{"compound": "Y3Mg2Tl", "space_group": "P-3m1", "method": "LAK", "remark": "doubtful: it includes the strain energy of another functional's geometry", "ΔH_mix relative to YTl (Pm-3m) and YMg (Pm-3m) [meV per atom]": -35.91}